First-principles data

* 2×1-reconstructed Si(001) with all other surface sites terminated by Cl, reaction C2H4(g) → C2H4* (addition to dangling bonds; one C atom bonds to each site) at the two atoms of one dimer (bare Si and bare Si), cell area 2.36 nm²: r²SCAN+rVV10 (remark: this method missed its lab check on barriers) activation barrier (from the adsorbed state) 0.05 eV, transition-state energy (relative to the separated reactants) -0.95 eV, reverse barrier 1.67 eV
* Si(001)-2×1 surface with a single subsurface Sn atom beneath the reactive site, otherwise clean, reaction Cl* + H* → HCl(g) (recombinative desorption) at the two atoms of one dimer (Si-Cl and Si-H), 2.36 nm² supercell: RPBE//r²SCAN+rVV10 (remark: r2SCAN+rVV10 missed its lab check on barriers; the saddle may be that of another motion) activation barrier 2.32 eV, reverse barrier (from the adsorbed products) 0.00 eV, overall barrier (largest rise from any state to a later one, desorption included) 2.32 eV
* Cl-terminated Ge(100)-(2×1), one Cl per dimer atom, etch step Cl2(g) → Cl (on its neighbour Ge) + Cl (on the site's own Ge), with the surface's Ge-Ge (the named bond) parted (the first reaction of Cl2 near the Ge-Ge back bond of (*Ge)2GeCl2; once the site has reacted with 1 Cl2), 1.28 nm² supercell: RPBE//r²SCAN+rVV10 (remark: r2SCAN+rVV10 missed its lab check on barriers; another bond may react more easily; includes the strain of a crowded layer) activation barrier (from the adsorbed state) 0.82 eV, transition-state energy (relative to the separated reactants) 0.99 eV, reverse barrier 2.12 eV, overall barrier (largest rise from any state to a later one) 0.99 eV
* methylated amorphous SiO₂ with 2.8 Si-CH₃/nm² and 1.4 OH/nm² (model of SiOCH), reaction Ru(acac)2(CO)2 → Ru(acac)2(CO)* + CO (Ru(acac)2(CO)2 = bis(acetylacetonato)dicarbonylruthenium), surface cell area 1.45 nm²: r²SCAN+rVV10 (remark: this method missed its lab check on barriers; one patch of a glass that a learned potential made; the slab may have a lower form) activation barrier (from the adsorbed state) 1.88 eV, transition-state energy (relative to the separated reactants) 0.80 eV